regular O atom near the interface of SiO2 on Si0.5Ge0.5(001) strained to Si, 0.5 Å into the amorphous SiO2 from interface 1, total charge +1, reaction: H in a bond of the channel → H on the interface's O; HSE06 (remark: one path at one site in one model; the reactants have a lower arrangement; not checked against measurements); forward barrier: 1.45 eV; reaction energy (final less initial state): 0.10 eV
reaction ZrCp2Cl2* + AlCl2* → ZrCp2Cl* + AlCl3* on Al-terminated D023-ZrAl3(110); harmonic transition-state theory on optB88-vdW//rev-vdW-DF2 (remark: the same calculation in rev-vdW-DF2 missed its lab check on barriers); log10 of the backward rate constant in s⁻¹ (300 °C, per site at unit coverages): 9.1
reaction SiH2Cl2* → SiHCl2* + H* on Si-terminated CoSi2(111) precovered with 2.7 Me-amd per nm², 1.49 nm² cell, Me-amd: N,N'-dimethylacetamidinate; harmonic transition-state theory on rev-vdW-DF2 (remark: this method missed its lab check on clean surfaces' barriers; the layer rearranges into a lower form than its reference; the layer has a lower arrangement that the search missed); log10 of the backward rate constant in s⁻¹ (300 °C, per site at unit coverages): 6.2
freestanding HfO$_{2}$ membrane with (111) faces and 3 cation layers, derived from the polar oIII polymorph (Pca2_1), polar axis [001], F-substituted surfaces, 4 O per 45 Å² on each face exchanged for 2 F apiece; r²SCAN+rVV10 (remark: not checked against measurements; it may have no barrier to the lower form; only metastable); change from the bulk in the spacing between cation layers 1 and 2 (counted from the polarization's positive face): 8.3 %; change from the bulk in the spacing between cation layers 2 and 3 (counted from the polarization's positive face): 5.1 %
alpha-quartz SiO$_{2}$, complex of interstitial Na and B replacing Si, charge +1, spin 1/2, about C1 symmetry, nucleus: B with 3 O at 1.35 to 1.39 Å, part of the defect, 2.57 Å from the atom with the most spin; r²SCAN on HSE06 geometries (remark: not fully relaxed; in a test radical the isotropic part was over 25% off the all-electron value); isotropic ¹¹B hyperfine coupling a: -0.56 MHz; axial ¹¹B hyperfine coupling b (A∥ = a + 2b): 1.07 MHz
gaseous ICN, name: cyanogen iodide; binary-encounter-Bethe (BEB) theory on G0W0 levels//ωB97X-D3(BJ) (remark: this method missed its lab check); peak total electron-impact ionization cross section: 7.88 Å²
α-As2Te3 [C2/m], Mn on As's site, on the 4i site with 6 Te neighbours at a mean 2.88 Å; r²SCAN+rVV10 with HSE06 band edges (remark: spin-orbit coupling matters here, and is left out; less sure for a partly filled d or f shell; a charge may not be stable; this method missed its lab check); transition level above valence band (+1/0): 0.31 eV; transition level below conduction band (+1/0): 0.46 eV; transition level above valence band (0/-1): 0.40 eV; transition level below conduction band (0/-1): 0.36 eV
(Sc, P) co-doped monoclinic HfO$_{2}$ (P21/c) with 3.12% Sc and 3.12% P on the cation sites, stress-free, Hf$_{30}$ScPO$_{64}$ SQS supercell, one configuration; r²SCAN+rVV10; effective coordination number of Sc: 6.4; mean bond length of Sc: 2.146 Å; effective coordination number of Hf: 6.5; mean bond length of Hf: 2.118 Å; effective coordination number of P: 4.0; mean bond length of P: 1.556 Å